Calculated properties

platinum silicide (PtSi2) (Pnnm) / r²SCAN / mass density 8.70 g/cc / ΔE vs. competing phases 42 meV per atom / cohesive energy E_c 5.42 eV per atom / N(E_F) 0.33 per eV per atom
Sr23Ni24TiO72 (P1) / r2SCAN+U / mass density 5.29 g/cc / ΔE vs. competing phases 37 meV per atom
HoAgTeS (P3m1) / r2SCAN+rVV10 / mass density 6.67 g/cc / ΔE vs. competing phases 101 meV per atom
indium niobium oxide (InNbO3) (I4_1md) / r²SCAN / mass density 5.66 g/cc / ΔE vs. competing phases 60 meV per atom / cohesive energy E_c 5.74 eV per atom
BaGeTeO6 (P-6c2) / r²SCAN / mass density 5.46 g/cc / ΔE vs. competing phases -62 meV per atom / cohesive energy E_c 4.76 eV per atom
Ca5Ge3H (I4/mcm) / r²SCAN / mass density 3.24 g/cc / ΔE vs. competing phases -9 meV per atom / cohesive energy E_c 3.45 eV per atom / N(E_F) 0.45 per eV per atom
SrFe2O6 (P-31m) / r²SCAN / mass density 4.44 g/cc / ΔE vs. competing phases -36 meV per atom / cohesive energy E_c 4.91 eV per atom
titanium vanadium oxide (TiV3O6) (R3) / r²SCAN / mass density 4.87 g/cc / ΔE vs. competing phases -7 meV per atom / cohesive energy E_c 6.40 eV per atom
zircon thorium germanate / r²SCAN / mass density 7.07 g/cc / ΔE vs. competing phases -4 meV per atom / cohesive energy E_c 6.51 eV per atom; vs experimental value: density 7.16 g/cm³ (zircon (β), X-ray density)
MgTa2O6 (magnesium tantalate) (P4_2/mnm) / r²SCAN / mass density 7.81 g/cc / cohesive energy E_c 6.99 eV per atom
aluminum iridium oxide (Al2IrO6) (P4_2/mnm) / r2SCAN+rVV10 / mass density 6.71 g/cc / ΔE vs. competing phases 40 meV per atom / cohesive energy E_c 5.76 eV per atom / N(E_F) 0.13 per eV per atom
Mg-Ag-Zn compound MgAg2Zn (Fm-3m) / r²SCAN / mass density 7.66 g/cc / ΔE vs. competing phases 4 meV per atom / cohesive energy E_c 2.36 eV per atom / N(E_F) 0.25 per eV per atom